First-principles data

With revTPSS, we obtain for a neutral Se-on-Sn antisite in SnPt2S4Se2 in P3m1 (36-atom cell, from the pure elements) (remark: doubtful: it includes the strain energy of another functional's geometry) a formation enthalpy of 2.04 eV. With r2SCAN+rVV10, we obtain for As(Ti) in antiferrodistortive STO (substituted fraction x = 1/8) a substitution energy of 7.16 eV. Calculations on Sb(W) in tungsten digermanide (WGe2) in I4/mmm (substituted fraction x = 1/9) with HSE06 yield a substitution energy of 4.52 eV. Calculations on the La5Ga2(001) surface in C2/c (4.3 Å slab) with mBEEF (remark: doubtful: it includes the strain energy of another functional's geometry) yield a specific surface energy of 0.88 J m⁻².